Simulation summary

crystal, space group, system, theory, WF [eV]
GeSb(001) slab, Fm-3m, 14.3 Å film, DFT (PBEsol), 4.33